Relaxed structures from a DFT study of interstitial C at the perfect 60° dislocation in C (Fd-3m)

They can include metastable forms and reference structures, such as a clean host or a free molecule. Learned potentials proposed many of the starting structures, and made any amorphous part.

The defect in the dipole's cell (C577), relaxed in r2SCAN:
577
Lattice="12.0139 -12.4428 -0.6618 14.2418 12.4428 0.4701 0 0 10.0687" pbc="T T T"
C 15.714 -0.241 -0.08
C 17.096 0.308 -0.063
C 12.979 -10.641 0.03
C 14.507 -10.135 0.046
C 10.181 -2.404 0.027
C 14.504 -2.341 0.017
C 11.558 -1.85 -0.013
C 15.937 -1.794 0.02
C 10.149 -10.097 0.066
C 10.249 -8.559 0.101
C 14.613 -8.584 0.078
C 16.132 -8.09 0.11
C 11.709 -8.049 0.084
C 11.744 -6.506 0.092
C 16.151 -6.508 0.116
C 8.883 -6.014 0.146
C 13.196 -5.985 0.082
C 8.872 -4.511 0.13
C 13.165 -4.431 0.064
C 17.616 -4.378 0.146
C 10.27 -3.951 0.079
C 14.607 -3.9 0.064
C 7.424 -2.124 0.139
C 7.448 -6.498 0.218
C 17.642 -5.981 0.158
C 19.128 -3.816 0.211
C 19.058 -2.236 0.202
C 7.207 -0.685 0.196
C 6.019 -4.049 0.322
C 4.586 -4.477 0.387
C 6.044 -2.592 0.357
C 20.885 -1.679 0.362
C 25.511 -0.26 0.444
C 3.333 -1.867 0.522
C 21.299 -0.117 0.472
C 22.75 0.314 0.483
C 3.572 -0.316 0.633
C 0.765 0.256 0.643
C 22.935 1.865 0.556
C 5.084 0.116 0.696
C 20.218 2.558 0.703
C 20.236 4.022 0.73
C 21.67 4.457 0.669
C 5.44 1.657 0.756
C 18.807 6.478 0.831
C 7.202 2.146 0.904
C 18.859 2.055 0.889
C 7.14 3.771 0.885
C 8.643 4.35 0.931
C 17.386 4.49 0.897
C 8.617 5.959 0.918
C 17.374 5.996 0.894
C 10.333 1.779 1.038
C 14.699 1.84 1.047
C 11.759 2.333 1.035
C 16.075 2.386 0.993
C 11.652 3.892 0.995
C 15.988 3.938 0.951
C 13.092 4.425 0.989
C 13.062 5.979 0.978
C 10.11 6.492 0.958
C 14.514 6.502 0.965
C 14.551 8.045 0.982
C 10.132 8.074 0.972
C 11.651 8.575 1
C 16.011 8.555 0.964
C 11.766 10.127 1.04
C 16.115 10.096 1.008
C 9.236 -0.343 1.142
C 10.589 0.221 1.125
C 14.916 0.278 1.145
C 19.134 0.581 1.07
C 13.29 10.636 1.051
C 13.721 -1.826 1.247
C 13.521 -0.265 1.165
C 10.813 -10.626 1.306
C 12.301 -10.115 1.302
C 12.41 -8.569 1.333
C 13.897 -8.058 1.337
C 13.928 -6.502 1.345
C 11 -4.454 1.339
C 15.37 -4.414 1.344
C 12.417 -3.919 1.314
C 12.315 -2.364 1.265
C 16.736 -2.299 1.331
C 9.45 -1.922 1.282
C 17.861 -0.144 1.294
C 9.56 -8.034 1.381
C 9.593 -6.516 1.391
C 18.394 -6.511 1.444
C 11.025 -5.993 1.357
C 15.404 -5.985 1.36
C 8.168 -4.053 1.416
C 16.837 -3.868 1.37
C 8.132 -2.586 1.357
C 18.216 -1.706 1.377
C 6.731 -6.007 1.516
C 6.738 -4.532 1.53
C 19.883 -4.34 1.493
C 21.418 -3.833 1.565
C 21.517 -2.26 1.613
C 3.893 -3.945 1.685
C 3.962 -2.427 1.738
C 5.366 -2.015 1.701
C 23.11 -1.777 1.654
C 23.365 -0.23 1.722
C 24.861 0.268 1.726
C 20.588 0.522 1.694
C 7.133 -0.626 1.896
C 5.665 -0.499 1.935
C 1.423 -0.273 1.892
C 2.944 0.225 1.914
C 20.875 2.007 1.89
C 22.292 2.418 1.851
C 22.363 3.934 1.893
C 3.176 1.767 1.965
C 4.771 2.237 2.012
C 4.85 3.811 2.043
C 19.523 4.508 2.036
C 18.105 4.006 2.136
C 6.382 4.305 2.112
C 19.526 5.986 2.052
C 8.037 1.679 2.225
C 18.152 2.507 2.168
C 9.419 3.848 2.218
C 13.838 3.912 2.249
C 10.886 4.401 2.237
C 15.256 4.447 2.216
C 10.854 5.972 2.227
C 15.232 5.987 2.209
C 7.869 6.486 2.156
C 12.329 6.495 2.238
C 16.665 6.505 2.175
C 16.698 8.025 2.196
C 8.342 0.147 2.3
C 12.536 1.817 2.316
C 16.818 1.9 2.263
C 9.518 2.28 2.255
C 13.94 2.355 2.292
C 12.363 8.051 2.254
C 13.851 8.566 2.255
C 13.965 10.112 2.296
C 15.455 10.624 2.293
C 11.351 -0.29 2.417
C 15.689 -0.231 2.448
C 12.74 0.255 2.398
C 17.063 0.34 2.437
C 12.977 -10.64 2.549
C 10.182 -2.406 2.549
C 14.497 -2.341 2.536
C 11.558 -1.852 2.508
C 15.924 -1.791 2.539
C 10.144 -10.101 2.585
C 14.504 -10.134 2.564
C 10.247 -8.56 2.62
C 14.612 -8.583 2.596
C 11.707 -8.05 2.602
C 16.132 -8.089 2.628
C 11.743 -6.507 2.61
C 16.15 -6.507 2.634
C 13.195 -5.986 2.6
C 13.163 -4.432 2.582
C 10.271 -3.953 2.602
C 14.604 -3.901 2.582
C 7.387 -2.045 2.569
C 7.45 -6.499 2.738
C 8.885 -6.016 2.673
C 17.643 -5.978 2.676
C 8.875 -4.518 2.658
C 17.615 -4.37 2.66
C 19.12 -3.794 2.712
C 19.055 -2.17 2.691
C 6.022 -4.029 2.835
C 4.588 -4.467 2.903
C 6.042 -2.554 2.859
C 20.811 -1.669 2.856
C 21.124 -0.122 2.94
C 3.341 -1.867 3.045
C 25.512 -0.259 2.967
C 22.682 0.315 2.98
C 22.923 1.862 3.074
C 3.598 -0.322 3.166
C 5.185 0.117 3.233
C 0.762 0.256 3.164
C 20.224 2.562 3.221
C 20.239 4.025 3.25
C 21.672 4.458 3.189
C 5.473 1.659 3.278
C 18.81 6.486 3.348
C 18.869 2.048 3.402
C 7.197 2.139 3.422
C 7.142 3.77 3.405
C 8.643 4.349 3.45
C 17.388 4.494 3.414
C 8.616 5.958 3.437
C 17.376 6.001 3.41
C 11.752 2.33 3.55
C 16.073 2.403 3.506
C 11.648 3.891 3.51
C 15.985 3.949 3.466
C 13.088 4.426 3.502
C 13.06 5.981 3.493
C 10.109 6.492 3.476
C 14.511 6.507 3.477
C 14.55 8.048 3.497
C 10.13 8.074 3.49
C 11.65 8.574 3.519
C 16.012 8.557 3.479
C 16.118 10.097 3.528
C 10.541 0.22 3.631
C 10.321 1.775 3.551
C 14.695 1.847 3.561
C 11.764 10.126 3.561
C 13.29 10.636 3.572
C 9.147 -0.363 3.651
C 13.515 -0.261 3.683
C 17.885 -0.137 3.723
C 14.901 0.283 3.662
C 19.093 0.645 3.748
C 10.807 -10.628 3.824
C 12.299 -10.116 3.82
C 12.418 -3.919 3.832
C 12.315 -2.364 3.783
C 16.736 -2.29 3.841
C 9.43 -1.908 3.791
C 13.718 -1.824 3.766
C 12.408 -8.569 3.851
C 13.897 -8.058 3.855
C 9.558 -8.039 3.9
C 9.593 -6.522 3.91
C 13.928 -6.502 3.863
C 11.025 -5.995 3.876
C 15.404 -5.983 3.878
C 11.001 -4.456 3.857
C 15.369 -4.411 3.861
C 8.149 -4.016 3.919
C 16.838 -3.861 3.885
C 8.097 -2.501 3.859
C 18.217 -1.685 3.868
C 18.393 -6.507 3.96
C 6.731 -6.002 4.031
C 6.734 -4.522 4.043
C 19.877 -4.323 4.003
C 21.408 -3.824 4.077
C 21.486 -2.248 4.119
C 3.901 -3.938 4.203
C 5.411 -2.006 4.226
C 23.086 -1.774 4.163
C 23.315 -0.231 4.225
C 24.842 0.269 4.237
C 20.514 0.517 4.213
C 3.984 -2.419 4.259
C 1.42 -0.273 4.405
C 2.935 0.225 4.423
C 20.859 2.002 4.41
C 22.28 2.412 4.371
C 22.358 3.93 4.412
C 5.761 -0.533 4.513
C 3.174 1.768 4.476
C 4.772 2.24 4.525
C 4.85 3.813 4.559
C 6.381 4.308 4.629
C 19.522 4.511 4.555
C 19.526 5.991 4.57
C 18.145 2.509 4.7
C 9.417 3.845 4.735
C 18.103 4.015 4.656
C 15.244 4.473 4.722
C 10.852 5.972 4.744
C 15.226 6.001 4.719
C 7.865 6.491 4.67
C 16.662 6.521 4.686
C 16.7 8.035 4.71
C 8.037 1.656 4.754
C 12.528 1.821 4.827
C 16.807 1.919 4.758
C 9.516 2.272 4.774
C 13.927 2.364 4.801
C 13.831 3.921 4.761
C 10.885 4.4 4.755
C 12.328 6.495 4.755
C 12.362 8.05 4.771
C 13.85 8.565 4.772
C 13.963 10.111 4.813
C 15.452 10.623 4.809
C 11.347 -0.29 4.928
C 15.685 -0.224 4.949
C 8.396 0.105 4.889
C 12.735 0.259 4.906
C 17.06 0.342 4.887
C 11.557 -1.85 5.023
C 12.978 -10.641 5.065
C 10.139 -10.104 5.102
C 14.507 -10.135 5.081
C 10.244 -8.563 5.138
C 14.613 -8.584 5.113
C 11.706 -8.051 5.12
C 16.133 -8.089 5.145
C 11.742 -6.507 5.128
C 13.195 -5.985 5.118
C 13.164 -4.43 5.1
C 10.27 -3.951 5.115
C 14.605 -3.898 5.099
C 10.181 -2.404 5.062
C 14.497 -2.337 5.052
C 15.922 -1.785 5.053
C 16.151 -6.505 5.151
C 8.882 -6.014 5.182
C 17.643 -5.976 5.192
C 8.872 -4.511 5.165
C 17.614 -4.364 5.176
C 19.115 -3.786 5.226
C 19.049 -2.155 5.207
C 7.425 -2.123 5.174
C 7.208 -0.683 5.231
C 7.447 -6.498 5.254
C 4.587 -4.471 5.422
C 6.02 -4.045 5.357
C 6.045 -2.59 5.392
C 20.791 -1.669 5.374
C 25.501 -0.26 5.479
C 21.087 -0.128 5.459
C 22.657 0.311 5.494
C 3.333 -1.867 5.556
C 22.913 1.857 5.591
C 3.574 -0.315 5.668
C 5.084 0.116 5.73
C 0.762 0.256 5.679
C 20.205 2.547 5.748
C 21.666 4.455 5.706
C 5.44 1.658 5.79
C 20.231 4.02 5.77
C 7.202 2.146 5.939
C 7.14 3.771 5.919
C 17.371 4.536 5.915
C 17.367 6.022 5.918
C 18.807 6.489 5.865
C 18.836 2.073 5.977
C 16.03 2.471 5.977
C 11.65 3.894 6.028
C 15.964 3.987 5.959
C 8.642 4.351 5.965
C 13.089 4.43 6.021
C 8.615 5.961 5.951
C 13.06 5.982 6.011
C 10.107 6.495 5.991
C 14.511 6.507 5.997
C 14.55 8.047 6.015
C 10.126 8.079 6.004
C 11.646 8.577 6.033
C 16.011 8.556 5.996
C 16.116 10.096 6.042
C 17.821 -0.13 6.136
C 10.332 1.78 6.072
C 14.679 1.868 6.064
C 11.756 2.336 6.068
C 11.754 10.129 6.073
C 13.284 10.637 6.086
C 9.236 -0.342 6.178
C 13.519 -0.254 6.201
C 10.588 0.222 6.161
C 14.907 0.302 6.175
C 10.806 -10.629 6.338
C 12.298 -10.116 6.335
C 12.419 -3.916 6.35
C 12.318 -2.359 6.302
C 9.45 -1.921 6.317
C 13.726 -1.815 6.284
C 12.409 -8.569 6.367
C 13.897 -8.057 6.372
C 9.554 -8.039 6.417
C 9.59 -6.519 6.427
C 13.929 -6.501 6.379
C 11.024 -5.994 6.393
C 15.405 -5.982 6.395
C 11 -4.454 6.375
C 15.372 -4.407 6.378
C 16.837 -3.858 6.403
C 8.133 -2.586 6.393
C 16.737 -2.284 6.359
C 18.183 -1.673 6.375
C 18.394 -6.507 6.476
C 19.879 -4.325 6.518
C 8.168 -4.053 6.451
C 6.73 -6.004 6.552
C 6.739 -4.529 6.565
C 21.409 -3.824 6.593
C 21.486 -2.248 6.638
C 19.017 0.631 6.591
C 3.893 -3.942 6.72
C 5.367 -2.014 6.736
C 23.083 -1.774 6.678
C 23.311 -0.232 6.737
C 24.839 0.268 6.749
C 20.521 0.492 6.738
C 3.963 -2.426 6.773
C 7.133 -0.625 6.931
C 1.422 -0.274 6.925
C 2.945 0.225 6.948
C 20.854 1.983 6.924
C 22.275 2.406 6.888
C 22.353 3.924 6.929
C 5.665 -0.499 6.969
C 3.176 1.767 6.999
C 4.771 2.237 7.046
C 4.851 3.812 7.077
C 6.382 4.307 7.146
C 19.516 4.522 7.069
C 19.529 5.996 7.088
C 17.009 0.559 7.247
C 16.743 2.036 7.182
C 18.086 2.657 7.163
C 18.079 4.09 7.154
C 15.247 4.463 7.248
C 15.228 5.996 7.245
C 7.866 6.491 7.185
C 16.66 6.517 7.21
C 16.696 8.031 7.231
C 8.343 0.148 7.335
C 8.038 1.679 7.26
C 9.519 2.281 7.29
C 13.933 2.367 7.324
C 9.419 3.849 7.252
C 13.833 3.92 7.284
C 10.886 4.402 7.272
C 10.853 5.974 7.26
C 12.329 6.496 7.272
C 12.362 8.051 7.287
C 13.85 8.565 7.289
C 13.963 10.111 7.328
C 15.454 10.623 7.326
C 12.743 0.26 7.434
C 12.534 1.822 7.35
C 11.56 -1.85 7.544
C 11.353 -0.288 7.454
C 15.722 -0.172 7.491
C 12.977 -10.641 7.581
C 10.141 -10.103 7.618
C 14.505 -10.134 7.597
C 14.613 -8.583 7.629
C 11.707 -8.05 7.635
C 11.744 -6.505 7.644
C 13.198 -5.982 7.634
C 13.169 -4.424 7.617
C 10.27 -3.954 7.637
C 14.615 -3.888 7.616
C 10.183 -2.406 7.584
C 14.516 -2.317 7.573
C 7.387 -2.045 7.604
C 15.962 -1.753 7.579
C 10.245 -8.562 7.653
C 16.133 -8.088 7.661
C 16.151 -6.505 7.667
C 8.88 -6.023 7.708
C 17.644 -5.976 7.708
C 8.872 -4.521 7.692
C 17.618 -4.366 7.692
C 19.123 -3.792 7.74
C 19.074 -2.176 7.738
C 7.44 -6.51 7.772
C 4.588 -4.464 7.938
C 6.022 -4.028 7.87
C 6.042 -2.553 7.894
C 20.807 -1.675 7.903
C 25.506 -0.26 7.99
C 21.111 -0.132 7.994
C 22.673 0.311 8.015
C 18.332 0.671 7.958
C 3.341 -1.868 8.08
C 22.917 1.859 8.107
C 3.598 -0.322 8.2
C 0.76 0.255 8.192
C 20.16 2.483 8.242
C 21.654 4.437 8.221
C 5.185 0.117 8.267
C 5.473 1.659 8.312
C 20.209 3.987 8.281
C 18.716 2.065 8.373
C 7.142 3.771 8.439
C 18.808 6.49 8.384
C 7.197 2.14 8.457
C 16.061 2.416 8.526
C 11.65 3.891 8.546
C 15.98 3.959 8.505
C 8.643 4.351 8.483
C 13.09 4.427 8.541
C 17.376 4.522 8.452
C 8.616 5.961 8.469
C 13.06 5.98 8.53
C 17.369 6.016 8.451
C 10.108 6.494 8.508
C 14.512 6.504 8.517
C 14.551 8.046 8.534
C 10.129 8.077 8.522
C 11.648 8.576 8.55
C 16.011 8.555 8.516
C 10.323 1.776 8.588
C 14.694 1.857 8.598
C 11.755 2.331 8.587
C 11.76 10.128 8.588
C 16.118 10.096 8.563
C 13.287 10.636 8.6
C 9.148 -0.363 8.685
C 13.53 -0.256 8.719
C 10.543 0.22 8.666
C 14.922 0.298 8.701
C 12.32 -2.36 8.816
C 9.43 -1.908 8.825
C 13.728 -1.818 8.8
C 10.812 -10.626 8.854
C 12.301 -10.115 8.852
C 12.41 -8.568 8.883
C 13.898 -8.057 8.888
C 9.558 -8.039 8.932
C 9.592 -6.523 8.943
C 13.93 -6.5 8.896
C 11.026 -5.995 8.909
C 15.406 -5.983 8.911
C 11.003 -4.455 8.891
C 15.375 -4.408 8.894
C 12.421 -3.916 8.866
C 16.844 -3.862 8.919
C 8.096 -2.502 8.893
C 16.761 -2.287 8.883
C 18.394 -6.508 8.993
C 19.883 -4.33 9.041
C 8.148 -4.018 8.952
C 18.278 -1.764 8.961
C 6.728 -6.007 9.064
C 6.733 -4.525 9.076
C 21.417 -3.829 9.114
C 18.237 -0.251 9.081
C 3.901 -3.939 9.239
C 21.512 -2.255 9.159
C 23.103 -1.776 9.194
C 3.983 -2.42 9.294
C 5.41 -2.006 9.261
C 23.347 -0.231 9.254
C 24.854 0.268 9.263
C 20.666 0.479 9.335
C 1.418 -0.273 9.436
C 20.851 1.988 9.444
C 22.277 2.413 9.4
C 22.356 3.926 9.444
C 5.76 -0.533 9.548
C 2.934 0.225 9.456
C 3.174 1.768 9.51
C 4.772 2.24 9.559
C 4.85 3.813 9.592
C 19.516 4.5 9.584
C 19.524 5.984 9.601
C 18.132 2.502 9.71
C 18.096 4.007 9.683
C 6.382 4.308 9.662
C 7.868 6.49 9.703
C 16.664 6.514 9.731
C 19.376 0.149 9.8
C 8.037 1.656 9.788
C 16.817 1.885 9.804
C 9.517 2.272 9.809
C 13.94 2.36 9.845
C 9.418 3.845 9.77
C 13.838 3.915 9.804
C 10.886 4.399 9.789
C 15.254 4.452 9.772
C 10.853 5.972 9.778
C 15.231 5.99 9.765
C 12.329 6.494 9.79
C 16.7 8.031 9.751
C 12.363 8.05 9.804
C 13.85 8.564 9.806
C 13.963 10.111 9.845
C 15.451 10.622 9.842
C 8.395 0.104 9.923
C 12.742 0.257 9.942
C 12.537 1.819 9.867
C 11.35 -0.29 9.962
